Crystal; Symmetry; Case; Method; Remark; Result
MgCuInS3; Cm; -; DFT (PBEsol); -; formation energy -0.80 eV per atom
HfMoSn2S8; C2/m; -0.75% biaxial strain in the (010) plane; optB88-vdW; -; "density of states within about 0.4 eV of the Fermi energy 0.462 states/eV per atom; elastic strain energy 0.659 meV/atom; ⟨σ∥⟩ (tension positive) -0.605 GPa"
Ca3S2BrCl; Cm; -; HSE06 hybrid DFT; -; bulk modulus K 32 GPa
Sn5S2Se2Te; R3m; +2.4% biaxial strain in the (10-10) plane; r2SCAN meta-GGA; "doubtful: the cells may differ in a second way, such as a distortion that only some of them made, so their differences needn't come from the stated change; without LO-TO splitting"; highest optical phonon frequency at Γ 220 cm-1
AgCuZnGeTe4; I-4; -; LDA+SOC; -; theoretical band gap 0.00 eV
Al2PSb; Pmc21; -; HLE17; -; theoretical band gap 1.57 eV
Al2PAs; Pmc21; -; DFT (PBEsol); without LO-TO splitting; highest optical phonon frequency at Γ 421 cm-1
MgHgSi2P4; I-4; -; r2SCAN meta-GGA; -; "unit cell dimension a 5.674 angstrom; lattice parameter c 10.43 angstrom; ρ_calc 4.005 g cm⁻³; mean nearest-neighbour (NN) spacing 2.328 angstrom"